Relaxed structures from a DFT study of HCO adsorbed on Ir(111) precovered with 2.5 Me-amd per nm²

They can include metastable forms and reference structures, such as a clean host or a free molecule. Learned potentials proposed many of the starting structures, and made any amorphous part.

A slab (C17H37Ir150N8O), relaxed in rev-vdW-DF2 with the first 100 atoms held:
213
Lattice="13.643 0 0 -6.8215 11.8152 0 0 0 30" pbc="T T F"
Ir 1.364 0.788 6
Ir 4.093 0.788 6
Ir 6.821 0.788 6
Ir 9.55 0.788 6
Ir 12.279 0.788 6
Ir 0 3.151 6
Ir 2.729 3.151 6
Ir 5.457 3.151 6
Ir 8.186 3.151 6
Ir 10.914 3.151 6
Ir -1.364 5.514 6
Ir 1.364 5.514 6
Ir 4.093 5.514 6
Ir 6.822 5.514 6
Ir 9.55 5.514 6
Ir -2.729 7.877 6
Ir 0 7.877 6
Ir 2.729 7.877 6
Ir 5.457 7.877 6
Ir 8.186 7.877 6
Ir -4.093 10.24 6
Ir -1.364 10.24 6
Ir 1.364 10.24 6
Ir 4.093 10.24 6
Ir 6.822 10.24 6
Ir 0 0 8.228
Ir 2.729 0 8.228
Ir 5.457 0 8.228
Ir 8.186 0 8.228
Ir 10.914 0 8.228
Ir -1.364 2.363 8.228
Ir 1.364 2.363 8.228
Ir 4.093 2.363 8.228
Ir 6.822 2.363 8.228
Ir 9.55 2.363 8.228
Ir -2.729 4.726 8.228
Ir 0 4.726 8.228
Ir 2.729 4.726 8.228
Ir 5.457 4.726 8.228
Ir 8.186 4.726 8.228
Ir -4.093 7.089 8.228
Ir -1.364 7.089 8.228
Ir 1.364 7.089 8.228
Ir 4.093 7.089 8.228
Ir 6.821 7.089 8.228
Ir -5.457 9.452 8.228
Ir -2.729 9.452 8.228
Ir 0 9.452 8.228
Ir 2.729 9.452 8.228
Ir 5.457 9.452 8.228
Ir 0 1.575 10.456
Ir 2.729 1.575 10.456
Ir 5.457 1.575 10.456
Ir 8.186 1.575 10.456
Ir 10.914 1.575 10.456
Ir -1.364 3.938 10.456
Ir 1.364 3.938 10.456
Ir 4.093 3.938 10.456
Ir 6.822 3.938 10.456
Ir 9.55 3.938 10.456
Ir -2.729 6.301 10.456
Ir 0 6.301 10.456
Ir 2.729 6.301 10.456
Ir 5.457 6.301 10.456
Ir 8.186 6.301 10.456
Ir -4.093 8.665 10.456
Ir -1.364 8.665 10.456
Ir 1.364 8.665 10.456
Ir 4.093 8.665 10.456
Ir 6.821 8.665 10.456
Ir -5.457 11.027 10.456
Ir -2.729 11.027 10.456
Ir 0 11.027 10.456
Ir 2.729 11.027 10.456
Ir 5.457 11.027 10.456
Ir 1.364 0.788 12.684
Ir 4.093 0.788 12.684
Ir 6.821 0.788 12.684
Ir 9.55 0.788 12.684
Ir 12.279 0.788 12.684
Ir 0 3.151 12.684
Ir 2.729 3.151 12.684
Ir 5.457 3.151 12.684
Ir 8.186 3.151 12.684
Ir 10.914 3.151 12.684
Ir -1.364 5.514 12.684
Ir 1.364 5.514 12.684
Ir 4.093 5.514 12.684
Ir 6.822 5.514 12.684
Ir 9.55 5.514 12.684
Ir -2.729 7.877 12.684
Ir 0 7.877 12.684
Ir 2.729 7.877 12.684
Ir 5.457 7.877 12.684
Ir 8.186 7.877 12.684
Ir -4.093 10.24 12.684
Ir -1.364 10.24 12.684
Ir 1.364 10.24 12.684
Ir 4.093 10.24 12.684
Ir 6.822 10.24 12.684
Ir 0 0.02 14.914
Ir 2.736 0.001 14.872
Ir 9.561 2.349 14.9
Ir 1.349 2.357 14.913
Ir 4.093 2.383 14.905
Ir 6.822 2.38 14.91
Ir 12.27 2.354 14.947
Ir -2.715 4.713 14.913
Ir -0.012 4.718 14.909
Ir 2.743 4.721 14.911
Ir 5.462 4.726 14.905
Ir 8.171 4.72 14.911
Ir -4.095 7.106 14.912
Ir -1.36 7.085 14.881
Ir 1.365 7.108 14.918
Ir 4.093 7.095 14.884
Ir 6.827 7.106 14.91
Ir -2.741 9.444 14.915
Ir 5.471 9.445 14.908
Ir -5.458 9.451 14.905
Ir 0.006 9.457 14.912
Ir 2.71 9.458 14.926
Ir -1.344 11.804 14.918
Ir 1.364 11.794 14.921
Ir 4.093 11.807 14.885
Ir 5.437 1.551 17.048
Ir 8.164 1.598 17.042
Ir 1.383 3.972 17.048
Ir -1.385 8.635 17.047
Ir 5.485 11.011 17.043
Ir -5.438 11.059 17.045
Ir 2.737 1.559 17.06
Ir 10.888 1.578 17.119
Ir 9.544 3.946 17.055
Ir -2.732 6.306 17.058
Ir -0.005 6.31 17.066
Ir 2.742 6.304 17.059
Ir 5.446 6.332 17.053
Ir 8.19 6.273 17.058
Ir 4.095 8.656 17.056
Ir -2.745 11.041 17.066
Ir 0.014 1.594 17.191
Ir 4.09 3.936 17.192
Ir 6.812 3.934 17.194
Ir -1.352 3.958 17.2
Ir -4.104 8.66 17.198
Ir 1.357 8.668 17.202
Ir 6.819 8.657 17.195
Ir -0.007 11.023 17.189
Ir 2.762 11.063 17.239
C 3.162 11.675 19.033
O 10.582 0.964 19.235
N -0.111 1.73 19.24
N -1.239 3.783 19.25
N 4.28 3.912 19.245
N 6.62 3.983 19.245
N -4.293 8.714 19.25
N 0.071 10.867 19.247
N 7.009 8.63 19.25
N 1.185 8.808 19.256
H 1.184 0.101 19.439
H 6.444 1.084 19.434
H 2.268 3.371 19.428
H -1.837 5.774 19.442
H 5.006 8.07 19.426
H -2.228 8.459 19.432
H 8.661 3.596 19.462
H 2.493 7.197 19.471
C -0.774 2.699 19.883
C 5.446 4.064 19.883
C 8.176 8.77 19.89
C 0.52 9.782 19.89
C 6.371 0.166 20.037
C 0.407 0.614 20.026
C 3.059 3.822 20.046
C 7.847 4.067 20.034
C 1.7 7.695 20.05
C -3.071 8.819 20.041
H 2.891 11.099 19.95
C -1.796 4.865 20.059
C 5.791 8.521 20.05
H 8.14 5.12 20.216
H 0.918 6.936 20.245
H 6.432 11.691 20.245
H 5.301 0.029 20.288
H -2.854 9.87 20.312
H 10.815 4.644 20.39
H 2.699 4.818 20.365
H 5.42 9.513 20.377
H 3.2 3.182 20.934
H -1.169 5.08 20.942
H 5.934 7.876 20.934
H 6.951 0.322 20.963
H 0.863 0.952 20.972
H 7.759 3.534 20.995
H 2.132 8.033 21.007
H -3.117 8.206 20.958
C -1.027 2.549 21.367
C 5.437 4.367 21.367
C 8.175 9.023 21.384
C 0.238 9.628 21.371
H 12.448 1.496 21.617
H 6.269 5.033 21.626
H 0.023 8.579 21.609
H 11.723 3.105 21.668
H 4.506 4.865 21.657
H 7.231 9.47 21.709
H -4.66 9.713 21.657
H -0.63 10.224 21.67
H -0.177 2.913 21.969
H 5.536 3.454 21.978
H 8.325 8.092 21.957
H 1.094 9.941 21.992

A slab (C17H37Ir150N8O), relaxed in rev-vdW-DF2 with the first 100 atoms held:
213
Lattice="13.643 0 0 -6.8215 11.8152 0 0 0 30" pbc="T T F"
Ir 1.364 0.788 6
Ir 4.093 0.788 6
Ir 6.821 0.788 6
Ir 9.55 0.788 6
Ir 12.279 0.788 6
Ir 0 3.151 6
Ir 2.729 3.151 6
Ir 5.457 3.151 6
Ir 8.186 3.151 6
Ir 10.914 3.151 6
Ir -1.364 5.514 6
Ir 1.364 5.514 6
Ir 4.093 5.514 6
Ir 6.822 5.514 6
Ir 9.55 5.514 6
Ir -2.729 7.877 6
Ir 0 7.877 6
Ir 2.729 7.877 6
Ir 5.457 7.877 6
Ir 8.186 7.877 6
Ir -4.093 10.24 6
Ir -1.364 10.24 6
Ir 1.364 10.24 6
Ir 4.093 10.24 6
Ir 6.822 10.24 6
Ir 0 0 8.228
Ir 2.729 0 8.228
Ir 5.457 0 8.228
Ir 8.186 0 8.228
Ir 10.914 0 8.228
Ir -1.364 2.363 8.228
Ir 1.364 2.363 8.228
Ir 4.093 2.363 8.228
Ir 6.822 2.363 8.228
Ir 9.55 2.363 8.228
Ir -2.729 4.726 8.228
Ir 0 4.726 8.228
Ir 2.729 4.726 8.228
Ir 5.457 4.726 8.228
Ir 8.186 4.726 8.228
Ir -4.093 7.089 8.228
Ir -1.364 7.089 8.228
Ir 1.364 7.089 8.228
Ir 4.093 7.089 8.228
Ir 6.821 7.089 8.228
Ir -5.457 9.452 8.228
Ir -2.729 9.452 8.228
Ir 0 9.452 8.228
Ir 2.729 9.452 8.228
Ir 5.457 9.452 8.228
Ir 0 1.575 10.456
Ir 2.729 1.575 10.456
Ir 5.457 1.575 10.456
Ir 8.186 1.575 10.456
Ir 10.914 1.575 10.456
Ir -1.364 3.938 10.456
Ir 1.364 3.938 10.456
Ir 4.093 3.938 10.456
Ir 6.822 3.938 10.456
Ir 9.55 3.938 10.456
Ir -2.729 6.301 10.456
Ir 0 6.301 10.456
Ir 2.729 6.301 10.456
Ir 5.457 6.301 10.456
Ir 8.186 6.301 10.456
Ir -4.093 8.665 10.456
Ir -1.364 8.665 10.456
Ir 1.364 8.665 10.456
Ir 4.093 8.665 10.456
Ir 6.821 8.665 10.456
Ir -5.457 11.027 10.456
Ir -2.729 11.027 10.456
Ir 0 11.027 10.456
Ir 2.729 11.027 10.456
Ir 5.457 11.027 10.456
Ir 1.364 0.788 12.684
Ir 4.093 0.788 12.684
Ir 6.821 0.788 12.684
Ir 9.55 0.788 12.684
Ir 12.279 0.788 12.684
Ir 0 3.151 12.684
Ir 2.729 3.151 12.684
Ir 5.457 3.151 12.684
Ir 8.186 3.151 12.684
Ir 10.914 3.151 12.684
Ir -1.364 5.514 12.684
Ir 1.364 5.514 12.684
Ir 4.093 5.514 12.684
Ir 6.822 5.514 12.684
Ir 9.55 5.514 12.684
Ir -2.729 7.877 12.684
Ir 0 7.877 12.684
Ir 2.729 7.877 12.684
Ir 5.457 7.877 12.684
Ir 8.186 7.877 12.684
Ir -4.093 10.24 12.684
Ir -1.364 10.24 12.684
Ir 1.364 10.24 12.684
Ir 4.093 10.24 12.684
Ir 6.822 10.24 12.684
Ir 0 0.002 14.907
Ir -1.349 2.353 14.915
Ir 1.351 2.365 14.949
Ir 4.093 2.379 14.915
Ir 6.823 2.363 14.877
Ir 9.558 2.382 14.91
Ir -2.726 4.728 14.906
Ir 0.005 4.731 14.898
Ir 2.742 4.72 14.932
Ir 5.455 4.729 14.906
Ir 8.205 4.722 14.911
Ir -4.078 7.078 14.917
Ir -1.379 7.08 14.905
Ir 1.366 7.081 14.893
Ir 4.11 7.075 14.904
Ir 6.808 7.075 14.918
Ir -2.728 9.45 14.886
Ir 5.455 9.446 14.884
Ir -5.46 9.468 14.912
Ir 0.002 9.466 14.912
Ir 2.726 9.466 14.911
Ir -4.11 11.81 14.909
Ir -1.349 11.808 14.911
Ir 1.367 11.814 14.902
Ir 4.075 11.808 14.912
Ir 8.182 1.599 17.047
Ir -1.365 3.92 17.044
Ir 6.843 3.917 17.048
Ir 5.432 10.997 17.049
Ir 2.769 1.562 17.052
Ir 5.473 1.575 17.061
Ir 10.913 1.573 17.061
Ir 1.359 3.9 17.115
Ir 8.169 6.323 17.058
Ir -4.093 8.666 17.058
Ir -1.367 8.664 17.055
Ir 1.356 8.667 17.056
Ir 4.087 8.66 17.058
Ir 6.815 8.672 17.061
Ir -2.728 11.02 17.058
Ir -0.006 1.555 17.191
Ir 4.123 3.929 17.182
Ir 9.545 3.949 17.197
Ir -2.731 6.301 17.189
Ir 0.023 6.318 17.153
Ir 2.679 6.346 17.152
Ir 5.44 6.302 17.182
Ir -5.454 11.025 17.206
Ir -0.004 11.028 17.2
Ir 2.724 11.023 17.195
C 1.34 5.907 18.752
O 1.345 4.631 19.102
N 0.055 1.396 19.245
N 4.249 4.056 19.226
N -2.79 6.112 19.248
N 5.396 6.096 19.235
N 9.632 4.111 19.251
N 0.199 11.037 19.253
N 2.543 11.024 19.25
N -5.562 11.201 19.262
H 2.878 2.49 19.419
H 8.185 2.613 19.431
H -0.774 3.314 19.387
H -2.018 8.044 19.429
H 6.021 8.075 19.45
H -4.251 9.582 19.427
H 4.593 10.64 19.405
H -1.859 10.725 19.421
H 1.355 6.616 19.604
C 0.595 0.359 19.896
C 4.929 5.012 19.866
C 10.327 5.061 19.889
C 1.373 11.11 19.893
C -0.601 2.44 20.031
C 3.664 2.976 20.016
C -2.136 7.143 20.05
C 6.028 7.143 20.034
C 8.961 3.088 20.05
C -4.921 10.167 20.073
C -1.019 11.036 20.059
C 3.765 10.97 20.051
H 4.417 2.203 20.261
H 7.088 6.904 20.252
H 5.561 0.231 20.441
H 12.056 2.103 20.406
H 9.661 2.291 20.367
H -1.123 6.834 20.368
H 10.859 0.15 20.451
H 7.985 9.462 20.501
H 0.024 2.778 20.874
H 3.195 3.353 20.939
H 8.469 3.517 20.94
H -2.734 7.414 20.937
H -0.952 10.332 20.907
H 3.679 10.252 20.885
H -4.319 10.6 20.891
H 5.487 7.326 20.977
C 5.209 4.845 21.345
C 0.447 0.281 21.401
C 10.547 4.937 21.382
C 1.37 11.306 21.395
H 5.285 3.783 21.605
H 6.154 5.326 21.619
H 7.34 0.108 21.705
H 13.171 0.772 21.735
H 10.499 3.892 21.703
H -2.11 5.328 21.659
H 7.235 11.055 21.741
H 2.285 11.802 21.732
H 1.293 0.773 21.911
H 1.294 10.342 21.927
H 4.412 5.286 21.966
H 9.791 5.501 21.955

A slab (C17H37Ir150N8O), relaxed in rev-vdW-DF2 with the first 100 atoms held:
213
Lattice="13.643 0 0 -6.8215 11.8152 0 0 0 30" pbc="T T F"
Ir 1.364 0.788 6
Ir 4.093 0.788 6
Ir 6.821 0.788 6
Ir 9.55 0.788 6
Ir 12.279 0.788 6
Ir 0 3.151 6
Ir 2.729 3.151 6
Ir 5.457 3.151 6
Ir 8.186 3.151 6
Ir 10.914 3.151 6
Ir -1.364 5.514 6
Ir 1.364 5.514 6
Ir 4.093 5.514 6
Ir 6.822 5.514 6
Ir 9.55 5.514 6
Ir -2.729 7.877 6
Ir 0 7.877 6
Ir 2.729 7.877 6
Ir 5.457 7.877 6
Ir 8.186 7.877 6
Ir -4.093 10.24 6
Ir -1.364 10.24 6
Ir 1.364 10.24 6
Ir 4.093 10.24 6
Ir 6.822 10.24 6
Ir 0 0 8.228
Ir 2.729 0 8.228
Ir 5.457 0 8.228
Ir 8.186 0 8.228
Ir 10.914 0 8.228
Ir -1.364 2.363 8.228
Ir 1.364 2.363 8.228
Ir 4.093 2.363 8.228
Ir 6.822 2.363 8.228
Ir 9.55 2.363 8.228
Ir -2.729 4.726 8.228
Ir 0 4.726 8.228
Ir 2.729 4.726 8.228
Ir 5.457 4.726 8.228
Ir 8.186 4.726 8.228
Ir -4.093 7.089 8.228
Ir -1.364 7.089 8.228
Ir 1.364 7.089 8.228
Ir 4.093 7.089 8.228
Ir 6.821 7.089 8.228
Ir -5.457 9.452 8.228
Ir -2.729 9.452 8.228
Ir 0 9.452 8.228
Ir 2.729 9.452 8.228
Ir 5.457 9.452 8.228
Ir 0 1.575 10.456
Ir 2.729 1.575 10.456
Ir 5.457 1.575 10.456
Ir 8.186 1.575 10.456
Ir 10.914 1.575 10.456
Ir -1.364 3.938 10.456
Ir 1.364 3.938 10.456
Ir 4.093 3.938 10.456
Ir 6.822 3.938 10.456
Ir 9.55 3.938 10.456
Ir -2.729 6.301 10.456
Ir 0 6.301 10.456
Ir 2.729 6.301 10.456
Ir 5.457 6.301 10.456
Ir 8.186 6.301 10.456
Ir -4.093 8.665 10.456
Ir -1.364 8.665 10.456
Ir 1.364 8.665 10.456
Ir 4.093 8.665 10.456
Ir 6.821 8.665 10.456
Ir -5.457 11.027 10.456
Ir -2.729 11.027 10.456
Ir 0 11.027 10.456
Ir 2.729 11.027 10.456
Ir 5.457 11.027 10.456
Ir 1.364 0.788 12.684
Ir 4.093 0.788 12.684
Ir 6.821 0.788 12.684
Ir 9.55 0.788 12.684
Ir 12.279 0.788 12.684
Ir 0 3.151 12.684
Ir 2.729 3.151 12.684
Ir 5.457 3.151 12.684
Ir 8.186 3.151 12.684
Ir 10.914 3.151 12.684
Ir -1.364 5.514 12.684
Ir 1.364 5.514 12.684
Ir 4.093 5.514 12.684
Ir 6.822 5.514 12.684
Ir 9.55 5.514 12.684
Ir -2.729 7.877 12.684
Ir 0 7.877 12.684
Ir 2.729 7.877 12.684
Ir 5.457 7.877 12.684
Ir 8.186 7.877 12.684
Ir -4.093 10.24 12.684
Ir -1.364 10.24 12.684
Ir 1.364 10.24 12.684
Ir 4.093 10.24 12.684
Ir 6.822 10.24 12.684
Ir -0.003 0.021 14.913
Ir 2.73 0.003 14.877
Ir 6.807 2.349 14.905
Ir 1.35 2.359 14.909
Ir 4.108 2.353 14.914
Ir 9.557 2.351 14.903
Ir 12.27 2.359 14.946
Ir -2.714 4.715 14.917
Ir -0.011 4.716 14.912
Ir 2.728 4.748 14.912
Ir 5.46 4.727 14.878
Ir 8.195 4.745 14.91
Ir -1.36 7.092 14.875
Ir 1.384 7.086 14.914
Ir 4.093 7.098 14.911
Ir 6.838 7.082 14.908
Ir 9.549 7.088 14.906
Ir -5.441 9.443 14.907
Ir -2.738 9.44 14.913
Ir 5.44 9.443 14.906
Ir 0.007 9.475 14.917
Ir 2.745 9.457 14.934
Ir -1.36 11.812 14.912
Ir 1.361 11.797 14.924
Ir 4.089 11.809 14.886
Ir 8.173 1.623 17.045
Ir 1.399 3.94 17.049
Ir -2.699 6.302 17.05
Ir 5.471 6.274 17.049
Ir 6.81 8.677 17.041
Ir -2.765 11.026 17.047
Ir 5.487 11.017 17.042
Ir 2.731 1.57 17.06
Ir 10.888 1.574 17.113
Ir 6.818 3.937 17.055
Ir 9.542 3.943 17.061
Ir 4.098 3.951 17.059
Ir -0.014 6.326 17.061
Ir -1.366 8.644 17.066
Ir 1.333 8.668 17.057
Ir -5.455 11.03 17.052
Ir 0.024 1.586 17.199
Ir 5.449 1.578 17.198
Ir -1.35 3.952 17.19
Ir 2.723 6.303 17.195
Ir 8.176 6.306 17.195
Ir -4.106 8.662 17.2
Ir 4.094 8.653 17.195
Ir -0.02 11.028 17.188
Ir 2.738 11.058 17.252
C 3.068 11.756 19.033
O 10.554 1.012 19.208
N -0.075 1.767 19.247
N -1.287 3.772 19.241
N 2.775 6.495 19.247
N 4.149 8.39 19.248
N -0.166 11.14 19.247
N 5.532 1.38 19.255
N 8.255 6.47 19.25
N -4.189 8.483 19.254
H 1.328 0.232 19.435
H 6.806 4.978 19.423
H 1.147 5.199 19.439
H -2.043 5.711 19.441
H -3.415 10.416 19.43
H 4.877 3.353 19.451
H 1.192 9.563 19.45
H 5.19 10.19 19.45
C 5.991 0.294 19.889
C -0.777 2.713 19.882
C 3.568 7.364 19.883
C 8.932 7.428 19.893
C -1.981 4.785 20.032
C 7.588 5.439 20.044
C 1.998 5.545 20.043
C 5.031 9.262 20.018
C 0.36 10.014 20.016
H 2.72 11.265 19.97
C 0.581 0.743 20.058
C 4.909 2.433 20.053
H -0.398 9.217 20.141
C -3.567 9.528 20.062
H 6.032 8.805 20.159
H 3.862 2.182 20.314
H 10.627 4.47 20.266
H 8.283 4.631 20.342
H 2.593 4.652 20.313
H -2.575 9.216 20.437
H 6.686 11.794 20.414
H 1.104 1.182 20.926
H 7.104 5.858 20.943
H -4.201 9.821 20.918
H 5.479 2.646 20.974
H -1.447 5.016 20.969
H 1.596 6.011 20.959
H 4.606 9.527 21.001
H 0.739 10.32 21.005
C 5.718 0.151 21.373
C -1.027 2.573 21.368
C 3.851 7.163 21.358
C 9.131 7.313 21.391
H 4.764 0.622 21.637
H 11.619 2.949 21.621
H 4.903 7.386 21.576
H 12.659 1.524 21.674
H 3.661 6.129 21.66
H 9.11 6.266 21.711
H -3.544 7.734 21.685
H -1.162 10.913 21.663
H 6.506 0.627 21.981
H -0.288 3.136 21.964
H 3.234 7.823 21.991
H 8.349 7.854 21.951

A slab (C17H37Ir150N8O), relaxed in rev-vdW-DF2 with the first 100 atoms held:
213
Lattice="13.643 0 0 -6.8215 11.8152 0 0 0 30" pbc="T T F"
Ir 1.364 0.788 6
Ir 4.093 0.788 6
Ir 6.821 0.788 6
Ir 9.55 0.788 6
Ir 12.279 0.788 6
Ir 0 3.151 6
Ir 2.729 3.151 6
Ir 5.457 3.151 6
Ir 8.186 3.151 6
Ir 10.914 3.151 6
Ir -1.364 5.514 6
Ir 1.364 5.514 6
Ir 4.093 5.514 6
Ir 6.822 5.514 6
Ir 9.55 5.514 6
Ir -2.729 7.877 6
Ir 0 7.877 6
Ir 2.729 7.877 6
Ir 5.457 7.877 6
Ir 8.186 7.877 6
Ir -4.093 10.24 6
Ir -1.364 10.24 6
Ir 1.364 10.24 6
Ir 4.093 10.24 6
Ir 6.822 10.24 6
Ir 0 0 8.228
Ir 2.729 0 8.228
Ir 5.457 0 8.228
Ir 8.186 0 8.228
Ir 10.914 0 8.228
Ir -1.364 2.363 8.228
Ir 1.364 2.363 8.228
Ir 4.093 2.363 8.228
Ir 6.822 2.363 8.228
Ir 9.55 2.363 8.228
Ir -2.729 4.726 8.228
Ir 0 4.726 8.228
Ir 2.729 4.726 8.228
Ir 5.457 4.726 8.228
Ir 8.186 4.726 8.228
Ir -4.093 7.089 8.228
Ir -1.364 7.089 8.228
Ir 1.364 7.089 8.228
Ir 4.093 7.089 8.228
Ir 6.821 7.089 8.228
Ir -5.457 9.452 8.228
Ir -2.729 9.452 8.228
Ir 0 9.452 8.228
Ir 2.729 9.452 8.228
Ir 5.457 9.452 8.228
Ir 0 1.575 10.456
Ir 2.729 1.575 10.456
Ir 5.457 1.575 10.456
Ir 8.186 1.575 10.456
Ir 10.914 1.575 10.456
Ir -1.364 3.938 10.456
Ir 1.364 3.938 10.456
Ir 4.093 3.938 10.456
Ir 6.822 3.938 10.456
Ir 9.55 3.938 10.456
Ir -2.729 6.301 10.456
Ir 0 6.301 10.456
Ir 2.729 6.301 10.456
Ir 5.457 6.301 10.456
Ir 8.186 6.301 10.456
Ir -4.093 8.665 10.456
Ir -1.364 8.665 10.456
Ir 1.364 8.665 10.456
Ir 4.093 8.665 10.456
Ir 6.821 8.665 10.456
Ir -5.457 11.027 10.456
Ir -2.729 11.027 10.456
Ir 0 11.027 10.456
Ir 2.729 11.027 10.456
Ir 5.457 11.027 10.456
Ir 1.364 0.788 12.684
Ir 4.093 0.788 12.684
Ir 6.821 0.788 12.684
Ir 9.55 0.788 12.684
Ir 12.279 0.788 12.684
Ir 0 3.151 12.684
Ir 2.729 3.151 12.684
Ir 5.457 3.151 12.684
Ir 8.186 3.151 12.684
Ir 10.914 3.151 12.684
Ir -1.364 5.514 12.684
Ir 1.364 5.514 12.684
Ir 4.093 5.514 12.684
Ir 6.822 5.514 12.684
Ir 9.55 5.514 12.684
Ir -2.729 7.877 12.684
Ir 0 7.877 12.684
Ir 2.729 7.877 12.684
Ir 5.457 7.877 12.684
Ir 8.186 7.877 12.684
Ir -4.093 10.24 12.684
Ir -1.364 10.24 12.684
Ir 1.364 10.24 12.684
Ir 4.093 10.24 12.684
Ir 6.822 10.24 12.684
Ir 2.716 0.008 14.923
Ir 8.182 0.018 14.907
Ir -1.364 2.365 14.877
Ir 1.364 2.356 14.906
Ir 4.072 2.354 14.919
Ir 6.818 2.367 14.907
Ir 9.529 2.356 14.904
Ir -2.727 4.748 14.911
Ir 0.018 4.715 14.914
Ir 2.721 4.713 14.91
Ir 5.468 4.72 14.918
Ir 8.173 4.719 14.909
Ir -4.072 7.092 14.934
Ir -1.362 7.087 14.905
Ir 1.371 7.09 14.881
Ir 4.101 7.108 14.909
Ir 6.83 7.096 14.88
Ir -2.726 9.436 14.934
Ir -0.014 9.443 14.912
Ir 2.743 9.446 14.911
Ir 5.463 9.454 14.923
Ir 8.177 9.458 14.886
Ir -1.37 11.813 14.876
Ir 4.101 11.808 14.911
Ir 6.807 11.796 14.921
Ir 9.579 3.943 17.049
Ir 0.037 6.301 17.048
Ir 2.684 11.032 17.04
Ir -0.03 1.574 17.051
Ir 5.437 1.555 17.053
Ir 10.912 1.605 17.05
Ir -1.366 3.917 17.063
Ir 4.112 3.965 17.059
Ir 2.728 6.301 17.058
Ir 5.471 6.325 17.06
Ir 8.167 6.299 17.05
Ir -4.076 8.661 17.09
Ir 1.367 8.658 17.062
Ir -2.714 11.046 17.053
Ir -0.011 11.041 17.059
Ir 2.724 1.579 17.197
Ir 8.18 1.59 17.193
Ir 1.372 3.938 17.196
Ir 6.82 3.945 17.194
Ir -2.715 6.29 17.185
Ir 6.845 8.646 17.166
Ir -1.348 8.66 17.194
Ir 4.077 8.68 17.202
Ir -5.477 11.019 17.173
Ir 5.397 11.057 17.189
C 7.888 9.622 18.742
O -4.635 8.995 19.077
N 8.075 1.741 19.246
N 1.428 3.756 19.248
N 6.889 3.758 19.247
N -2.661 6.467 19.233
N -1.439 8.469 19.241
N 5.204 10.96 19.245
N 2.631 1.746 19.253
N 4.151 8.865 19.26
H 4.05 0.224 19.429
H 9.478 0.205 19.427
H 12.505 1.176 19.397
H 9.548 4.949 19.369
H 0.674 5.697 19.433
H 2.967 7.149 19.412
H -0.65 10.394 19.411
H 6.24 5.731 19.463
H 7.269 9.927 19.606
C 1.94 2.698 19.89
C 7.379 2.689 19.884
C -2.012 7.441 19.88
C 4.718 9.893 19.898
C 12.502 0.28 20.036
C 3.276 0.702 20.048
C 8.718 0.701 20.048
C 0.748 4.78 20.038
C 6.223 4.791 20.036
C 10.241 5.49 20.031
C -0.813 9.512 20.049
C 3.572 7.792 20.067
H 5.16 4.539 20.219
H -0.286 4.475 20.293
H -4.257 11.723 20.343
H 13.541 0.125 20.387
H 0.18 9.196 20.426
H 1.18 11.739 20.373
H -2.732 4.735 20.486
H 4.352 7.156 20.526
H 9.642 5.979 20.818
H 11.853 0.487 20.902
H 3.768 1.113 20.946
H 9.223 1.125 20.933
H 2.911 8.186 20.86
H -1.451 9.816 20.896
H 1.298 5.024 20.963
H 6.733 4.972 20.997
C 7.11 2.532 21.366
C 1.708 2.57 21.381
C -1.909 7.377 21.388
C 4.822 9.846 21.408
H 6.127 2.945 21.624
H 0.716 2.954 21.649
H 1.761 1.525 21.702
H 7.114 1.475 21.654
H -1.988 6.347 21.748
H -0.949 7.78 21.731
H 4.938 8.815 21.758
H 5.685 10.418 21.764
H -2.712 7.966 21.862
H 3.919 10.262 21.888
H 2.453 3.14 21.962
H 7.864 3.052 21.981
